First-principles data

Sb₂Se₃ (space group P2₁/m, #11), P_Se defect (site 3 of 3), 1-in-24 replacement
functional: DFT (r2SCAN)
remark: doubtful: the cells may differ in a second way, such as a distortion that only some of them made, so their differences needn't come from the stated change
cell parameter a: 6.616 Å
unit-cell parameter b: 4.032 Å
unit-cell edge length c: 11.39 Å
average bond length at the dopant site (5 nearest neighbors): 2.873 Å
per-atom volume change ΔV/V0: 1.007 %

InGaB2N4 (space group I-42m)
functional: hybrid DFT (HSE06)
cell parameter a: 4.074 Å
unit-cell edge length c: 8.785 Å

Sc8C3Se3O (space group R-3m), N substituting for C, 1 in 6
functional: DFT (r2SCAN)
cell parameter a: 6.868 Å
unit-cell edge length c: 18.10 Å
average bond length at the dopant site (6 nearest neighbors): 2.299 Å
per-atom volume change ΔV/V0: -0.808 %

cesium sodium arsenide (Cs₃Na₃As₂) (space group R3̄m, #166)
functional: DFT (r2SCAN)
cell parameter a: 6.729 Å
unit-cell edge length c: 24.97 Å

zirconium niobium molybdenum sulfide (ZrNb₂MoS₈) (space group P3m1, #156)
functional: rVV10
cell parameter a: 3.393 Å
unit-cell edge length c: 24.61 Å

CuHg2GaTe4 (space group I-4)
functional: DFT (r2SCAN)
cell parameter a: 6.324 Å
unit-cell edge length c: 12.44 Å

SnGe2Si9 (space group R3), N substituting for Ge (site 2 of 2), 1 in 8
functional: hybrid DFT (HSE06)
cell parameter a: 6.702 Å
unit-cell edge length c: 19.51 Å
average bond length at the dopant site (4 nearest neighbors): 2.157 Å
per-atom volume change ΔV/V0: -2.140 %

cuprite (Cu₂O), Rh_Cu defect, 1-in-16 replacement
functional: hybrid DFT (HSE06)
cell parameter a: 4.289 Å
average bond length at the dopant site (2 nearest neighbors): 2.050 Å
per-atom volume change ΔV/V0: 0.356 %